Simulation summary

Compound  Symmetry  Case  Method  Remark  ω<sub>max</sub>(Γ) [cm-1]
Li<sub>5</sub>NBr<sub>2</sub>  No. 71  shear strain of +1.12% between the [010] and [100] directions  HSE  without LO-TO splitting  657
MgYAuGa intermetallic  No. 216  -  GGA-PBEsol  without LO-TO splitting  215
ZrCoGe<sub>2</sub>Si<sub>2</sub>  No. 160  -  GGA-PBEsol  without LO-TO splitting  427
Ga<sub>2</sub>Al<sub>2</sub>As<sub>3</sub>Bi  No. 35  -  DFT-LDA  without LO-TO splitting  350
LiGa<sub>3</sub>As<sub>2</sub>Te<sub>2</sub>  No. 115  -  GGA-PBEsol  without LO-TO splitting  372
Ag<sub>2</sub>HgBr<sub>2</sub>I<sub>2</sub>  No. 1  -  GGA-PBEsol  without LO-TO splitting  147
TaVCu<sub>6</sub>Zn<sub>4</sub> intermetallic  No. 139  shear strain of +2.4% between the [110] and [001] directions  r²SCAN  without LO-TO splitting  280
ScZrNi<sub>2</sub> intermetallic  No. 123  -  MACE-MPA-0 (machine-learned potential)  without LO-TO splitting  204
calcium yttrium carbide CaYC<sub>4</sub>  No. 65  +3% strain applied along the [001] axis  HSE  without LO-TO splitting  1870
scandium yttrium gallium nitride ScY<sub>3</sub>Ga<sub>2</sub>N<sub>6</sub>  No. 156  in the unit cell of ScIn<sub>3</sub>Ga<sub>2</sub>N<sub>6</sub>  MACE-MPA-0+D3(BJ) (machine-learned potential)  without LO-TO splitting  682
Cd4HgSe5  R3m  at 2 GPa  MACE-MPA-0+D3(BJ) (machine-learned potential)  without LO-TO splitting  202
Pb3Se4  C2/m  -  PET-OMAD-S (machine-learned potential)  without LO-TO splitting  147
Fr<sub>2</sub>AgYBr<sub>2</sub>Cl<sub>4</sub>  No. 139  -  r²SCAN  without LO-TO splitting  264
I<sub>8</sub>BrCl<sub>3</sub>  No. 1  -0.75% (100) biaxial strain  r2SCAN+D3(BJ)  without LO-TO splitting  313
Ti<sub>2</sub>TaW<sub>3</sub> intermetallic  No. 65  -  HSE  without LO-TO splitting  258
Ag<sub>2</sub>CuAsTe<sub>4</sub>  No. 82  -  PET-OMAD-S (machine-learned potential)  without LO-TO splitting  195
CdHfSb  P4/nmm  -  r²SCAN  without LO-TO splitting  173
Cu<sub>2</sub>SiO<sub>3</sub>  No. 44  -  PET-OMat-S (machine-learned potential)  without LO-TO splitting  922
PtSBr<sub>2</sub>  No. 11  +1% (100) biaxial strain  DFT-LDA  without LO-TO splitting  382
Bi2Te3-type In2Te3  R-3m  -1.2% uniaxial strain along [0001]  r2SCAN+D3(BJ)  without LO-TO splitting  154
Li<sub>2</sub>GeMoN<sub>4</sub>  No. 82  +1% (001) biaxial strain  PET-OMAD-S (machine-learned potential)  without LO-TO splitting  904
Cu3AlS4  I-42m  +2.25% uniaxial strain along [001]  PET-MAD-S 1.6 (machine-learned potential)  without LO-TO splitting  427
ZrTe2  P63mc  on the lattice of TiTe2  HSE06+D3(BJ)  without LO-TO splitting  270
cesium rubidium telluride CsRbTe<sub>2</sub>  No. 26  -  r²SCAN  without LO-TO splitting  169
Zr<sub>2</sub>AuCu intermetallic  No. 123  -  GGA-PBEsol  without LO-TO splitting  211
iron zinc tin oxide FeZnSn<sub>2</sub>O<sub>6</sub>  No. 146  -  GGA-PBEsol  without LO-TO splitting  563
actinium indium telluride AcInTe<sub>2</sub>  No. 11  -  GGA-PBEsol  without LO-TO splitting  149
Sr<sub>2</sub>CuZn intermetallic  No. 160  +2.4% strain applied along the [11-20] axis  GGA-PBEsol  without LO-TO splitting  177
manganese tin nitride MnSnN<sub>2</sub>  No. 122  in the unit cell of ZnSnN<sub>2</sub>  r²SCAN  without LO-TO splitting  675
MgTiCuZn intermetallic  No. 216  -  PET-OMat-S (machine-learned potential)  without LO-TO splitting  279
tin silicide Sn<sub>9</sub>Si  No. 160  +3% (0001) biaxial strain, out-of-plane dimension fixed  GGA-PBEsol  without LO-TO splitting  294
Cs<sub>4</sub>RbCuO<sub>2</sub>Te  No. 123  shear strain of +2.25% between the [110] and [001] directions  SevenNet-0 (machine-learned potential)  without LO-TO splitting  616